First-principles data

crystal, space group, system, theory, remark, result
MgNi5, "Cmmm, #65", -, DFT-PBEsol, -, density of states within about 0.2 eV of the Fermi level 1.286 states/eV per atom; spin polarisation near the Fermi level -62.15 %; shear modulus (Hill average) 83.50 GPa; Young's modulus (Hill average) 215.8 GPa; largest spin moment on one atom 0.444 μB; Poisson's ratio (Hill average) 0.292
Na2SnI3Cl, "Amm2, #38", -, DFT-PBEsol, -, density 3.947 g/cm³; mean distance to the nearest neighbour 2.951 Å; lattice constant a 4.435 Å; lattice constant b 12.02 Å; lattice constant c 9.169 Å; mean distance from I to its 4 nearest neighbours 3.193 Å
Cu2NiZnTe4, "I-42m, #121", "Se_{Te}, substitution level 1/16", DFT-r2SCAN, -, lattice constant a 5.844 Å; lattice constant c 11.68 Å; mean distance from the doped site to its 4 nearest neighbours 2.377 Å; change in volume per atom -1.321 %
CaTiIr2Ge, I-4m2, "(100) surface, 6.0 Å film", HSE12s, -, computed band gap 0.00 eV
CuNi5Te8, "I-4m2, #119", "neutral N_{i}, supercell of 28 atoms", DFT-PBEsol, -, density of states within about 0.4 eV of the Fermi level 0.563 states/eV per atom
WCr4Ga, "F-43m, #216", "Cd_{Ga}, substitution level 1/4", DFT (LDA), doubtful: it includes the strain energy of another functional's geometry, substitution energy 1.23 eV
SrCaNCl (11-20) surface, "R3m, #160", 11.2 Å thick film, revTPSS, -, computed smallest direct gap 1.315 eV
Ca6VO8, I4/mmm, -, DFT-PBEsol, -, spin polarisation near the Fermi level 98.74 %; largest spin moment on one atom 0.834 μB
Cs6OTe2, P-3, "I substituting for Te, 1 in 6", DD-RSH-CAM, doubtful, net spin moment of the cell 1 μB
La3Ir2PtSn3, P-62m, "(10-10) surface, 13.0 Å film", r2SCAN+SOC, -, density of states within about 0.2 eV of the Fermi level 0.534 states/eV per atom
SnWMoS6, -, "neutral S vacancy (next to 1 Mo and 2 Sn) in a sheet, 27-atom cell", DFT-r2SCAN, "doubtful: the moment doesn't fit the electron count, so bands are partly filled on this k-mesh", net spin moment of the cell 1.5 μB; largest spin moment on one atom 0.814 μB
Ga2AlSb3 (100) surface, "Cmc21, #36", 13.0 Å thick film, r2SCAN+D3(BJ)-ATM, -, electron affinity 3.78 eV